{"compound": "regular Si-Ge bond near the interface of SiO2 on Ge(001)", "system": "0.2 Å into the amorphous SiO2 from interface 2, total charge 0, reaction: Si-Ge + HF → Si-F + H-Ge", "method": "r2SCAN + harmonic transition-state theory", "remark": "one path at one site in one model; an end point may not be fully relaxed; only H's modes are counted; no tunnelling; not checked against measurements", "deuterium kinetic isotope effect (kH/kD) for the backward reaction at 125 °C": 2.0, "deuterium kinetic isotope effect (kH/kD) for the backward reaction at 400 °C": 1.7}
{"compound": "C DB with three Si nearest neighbours near the interface of SiO2/4H-SiC, polar faces", "system": "0.8 Å into the 4H-SiC from interface 2, the C face, (000-1), of 4H-SiC against SiO2, total charge +1, reaction: among the atoms of C-H + H in a bond of the channel, a step that breaks C-H and Si-H and forms C-H and C-Si", "method": "r2SCAN + harmonic transition-state theory", "remark": "one path at one site in one model; a more direct path may be much lower; the products have a lower arrangement; only H's modes are counted; no tunnelling; the same calculation in HSE06 missed its lab check", "deuterium kinetic isotope effect (kH/kD) for the backward reaction at 125 °C": 2.6}
{"compound": "a regular Si-O bond near the interface of SiO2 on relaxed Si0.25Ge0.75(001)", "system": "0.4 Å into the Si0.25Ge0.75 from interface 1, total charge 0, reaction: Si-O + H2 → Si-H + H-O", "method": "r2SCAN + harmonic transition-state theory", "remark": "one path at one site in one model; the products have a lower arrangement; only H's modes are counted; no tunnelling; not checked against measurements", "deuterium kinetic isotope effect (kH/kD) for the backward reaction at 125 °C": 4.4, "deuterium kinetic isotope effect (kH/kD) for the backward reaction at 400 °C": 2.7}
{"compound": "Ge dangling bond back-bonded to three Ge atoms near the HfO2/Ge(001) interface", "system": "0.7 Å into the Ge from interface 2, the lower (001) face of Ge against HfO2, total charge 0, reaction: Ge-H + H′2 → Ge-H′ + HH′", "method": "r2SCAN + harmonic transition-state theory", "remark": "one path at one site in one model; an end point may not be fully relaxed; more than one step, with one saddle converged; only H's modes are counted; no tunnelling; not checked against measurements", "deuterium kinetic isotope effect (kH/kD) for the backward reaction at 125 °C": 2.2, "deuterium kinetic isotope effect (kH/kD) for the backward reaction at 400 °C": 2.1}